Computed values

| Formula | Case | Theory | Remark | Chemical shift ΔEb of the oxygen 1s binding energy relative to oxygen bonded to oxygen in O3 vapour [eV] | Final-state contribution to the O 1s core-level shift relative to O bonded to O in gas-phase O3 [eV] |
|---|---|---|---|---|---|
| hydroxylated α-cristobalite SiO2(101) (single silanols, 4.9 OH/nm²) | O atom (in C4H13N2O3Si; bonded to H and O; accepting an H bond from O, donating an H bond to O) of the adsorbed product of the step O-SiH(NMe2)2* + O3 → O-Si(NMe2)2(OOOH)* (earlier: SiH(NMe2)3 binds at O-H and loses NMe2 as HNMe2), θ = 0.61 nm⁻² | r2SCAN ΔSCF on r2SCAN+rVV10 geometries | not checked against measurements; the product may have lower forms; less sure, as electrons probably drifted into a level that the hole pulls down | -1.96 | -1.40 |